bare non-crystalline Al2O3, surface Al atom (bonded to 3 O, and to S of the adsorbate; level with the adsorbate-free surface's top heavy atom) beside reacted H2S (split into SH (on Al) and H (on O)), coverage 0.90 per nm² by r2SCAN ΔSCF on r2SCAN+rVV10 geometries (remark: its lab check passed, but had no case like this; one small patch, and a learned potential made the glass; its calibration, in a metal, may not carry over; other products may be lower) → Al 2p3/2 XPS binding energy referred to the vacuum level of the surface before adsorption and calibrated to a single measured peak 79.58 eV
bare RuAl(110), surface Al atom (bonded to 6 Ru and 4 Al, and to N of the adsorbate; level with the adsorbate-free surface's top heavy atom) beside intact adsorbed pyrrole, coverage 1.00 per nm² by r2SCAN ΔSCF on r2SCAN+rVV10 geometries (remark: its lab check passed, but had no case like this; its calibration, in a metal, may not carry over) → Al 2p3/2 core-level binding energy relative to E_F (calibrated against one experimental peak) 72.27 eV
clean (110) surface of NiAl, surface Al atom (bonded to 6 Ni and 3 Al, and to F of the adsorbate; 0.1 Å above the adsorbate-free surface's top heavy atom) beside reacted WF6 (split into F5W (on Al and Ni) and F (on Al)), coverage 1.08 per nm² by RPBE ΔSCF on r2SCAN+rVV10 geometries (remark: its lab check passed, but had no case like this; its calibration, in a metal, may not carry over; other products may be lower) → Al 2p3/2 core-level binding energy relative to E_F (calibrated against one experimental peak) 72.97 eV
bare (0001)-oriented ruthenium surface, Al atom (in C4H10AlO; bonded to O and C, and to 2 Ru of the surface) of reacted AlMe2(OiPr) (split into C4H10AlO (on Ru) and CH3 (on Ru)), coverage 0.99 per nm² by RPBE ΔSCF on r2SCAN+rVV10 geometries (remark: its lab check passed, but had no case like this; its calibration, in a metal, may not carry over; other products may be lower) → Al 2p3/2 core-level binding energy relative to E_F (calibrated against one experimental peak) 72.56 eV
(2×1)-reconstructed Si(100) surface with one Si–OH and one Si–H per dimer, all Si–OH on the same side of the row, Al atom (in C2H6Al; bonded to 2 C, and to 2 O of the surface) of reacted AlMe3 (split into C2H7AlO (with OH from the slab, on O) and CH3 (on Si)), coverage 0.85 per nm² by PBEsol ΔSCF on r2SCAN+rVV10 geometries (remark: its lab check passed, but had no case like this; its calibration, in a metal, may not carry over; other products may be lower) → Al 2p3/2 XPS binding energy referred to the vacuum level of the surface before adsorption and calibrated to a single measured peak 77.47 eV
bare (111)-oriented aluminum surface, surface Al atom (bonded to 9 Al, and to Cl of the adsorbate; 0.1 Å above the adsorbate-free surface's top heavy atom) beside reacted SiCl4 (split into Cl3Si (on Al) and Cl (on Al)), coverage 0.91 per nm² by r2SCAN ΔSCF on r2SCAN+rVV10 geometries (remark: its lab check passed, but had no case like this; other products may be lower) → Al 2p3/2 core-level binding energy relative to E_F (calibrated against one experimental peak) 72.96 eV, ΔBE(Al 2p3/2) vs. the substrate peak 0.31 eV, initial-state component of the Al 2p3/2 binding energy shift with respect to the substrate line 0.38 eV, Al 2p3/2 core-level shift from the substrate line (final-state part only) -0.07 eV
clean (10-10) surface of AlN, surface Al atom (bonded to 3 N, and to F of the adsorbate; 0.1 Å above the adsorbate-free surface's top heavy atom; Al-N 1.84 to 1.92 Å, Al-adsorbate F 1.68 Å) beside reacted SF6 (split into F3S (on N) and 3 × F (on Al)), coverage 1.08 per nm² by r2SCAN ΔSCF on r2SCAN+rVV10 geometries (remark: its lab check passed, but had no case like this; its calibration, in a metal, may not carry over; other products may be lower) → Al 2p3/2 XPS binding energy referred to the vacuum level of the surface before adsorption and calibrated to a single measured peak 77.52 eV
amorphous SiO2 with 4.1 Si-CH3 groups/nm², Al atom (bonded to 3 C, and to O of the surface) of intact adsorbed AlEt3, coverage 0.69 per nm² by r2SCAN ΔSCF on r2SCAN+rVV10 geometries (remark: its lab check passed, but had no case like this; one small patch, and a learned potential made the glass; its calibration, in a metal, may not carry over; at best metastable, as a reacted form is lower) → Al 2p3/2 XPS binding energy referred to the vacuum level of the surface before adsorption and calibrated to a single measured peak 76.97 eV